Computed values

rhombohedral Ru2CoNi2Al3 [R3m, #160] (+3% uniaxial deformation along [1-100], cell otherwise fixed) was studied in HSEsol, where its computed bandgap equals 0.00 eV. Within GW (G₀W₀@HSE06), Mg4SSe2Te [C2] is found to have a computed bandgap of 3.89 eV. hexagonal CoPd5 [P-62m, #189] (all spins aligned parallel) was studied in DFT-LDA, where its computed bandgap equals 0.00 eV. orthorhombic LaRu2CP [Cmcm, #63] was studied in r2SCAN meta-GGA, where its computed bandgap equals 0.00 eV. hexagonal PbGeTeO6 [P-6c2, #188] (lattice fixed to that of BaGeTeO6) was studied in HSE06 hybrid DFT, where its computed bandgap equals 3.88 eV. MgLi2SiS4 [Aem2] was studied in HSE06 hybrid DFT, where its computed bandgap equals 0.83 eV. orthorhombic MnPt4Zn3 [Pmmm, #47] was studied in DFT (PBEsol), where its computed bandgap equals 0.00 eV. ilmenite-type CuVO3 [R-3] (+3% uniaxial strain along [0001]) was studied in HSE06 hybrid DFT, where its computed bandgap equals 1.46 eV. Within HSE06 hybrid DFT, MgHg2Be2Te5 [R3m] is found to have a computed bandgap of 1.36 eV. monoclinic Cr2CdC [Cm, #8] (120-degree spiral spin configuration) was studied in DFT (PBEsol), where its computed bandgap equals 0.00 eV. trigonal Bi4P2Se3 [P-3m1, #164] (lattice fixed to that of Bi4As2Se3) was studied in HSE12, where its computed bandgap equals 0.96 eV. trigonal Bi2S3 [P31c, #159] (biaxially strained by +0.8% in the (0001) plane) was studied in MN12-SX, where its computed bandgap equals 1.76 eV. Measurements on unstrained Bi2S3 (Pnma) find a band gap of 1.3 eV (direct). A sheet of HfSnTeS3 was studied in HSE06 hybrid DFT, where its computed bandgap equals 0.00 eV. Within HSE12s, MgZr3Ir2NiIn2 [Amm2] is found to have a computed bandgap of 0.00 eV. Within SG4, tetragonal Sr3Sc2O6 [I4/mmm, #139] is found to have a computed bandgap of 2.54 eV. monoclinic C12H9NOS2 [P2_1/c, #14] was studied in HSE06+D3(BJ) (remark: doubtful: the cell isn't fully relaxed), where its computed bandgap equals 3.57 eV.